Q: What does r2SCAN-L give for Ta2VN3 (P-62c, No. 190)?
A: The formation energy per atom is -1.2 eV per atom.

Q: What does GGA-PBEsol give for ZrAuGe2 (P4/mmm, No. 123) (remark: doubtful)?
A: The Fermi-surface average of vF is 5.992 10⁵ m/s.